Computed values

At the PBE level, HfTiV2O8 [P2, monoclinic] shows a formation energy per atom of -2.79 eV atom⁻¹.
At the PBE level, a 2D sheet of LaOBiSeS shows a formation energy per atom of -1.76 eV atom⁻¹.